formula  system  method  remark  transition-state energy relative to the adsorbed state [eV]  ETS − E(separated reactants) [eV]  reverse barrier relative to an intermediate state [eV]  overall barrier height, largest energy difference between any state and a later, higher one, counting desorption [eV]
SiO₂(101) surface (α-cristobalite) bearing 4.9 OH/nm² as single silanols  reaction O-Ni(acac)* + N2H4 → O-Ni(NHNH2)* + Hacac (co-reactant's ligand exchange; following O-H* + Ni(acac)2 → O-Ni(acac)* + Hacac; the grafted Ni is bonded to one O and one OH of the surface), 1.63 nm² simulation cell  r²SCAN+rVV10  this method missed its lab check on barriers; a spin crossing wasn't calculated  1.28  -0.06  0.05  2.62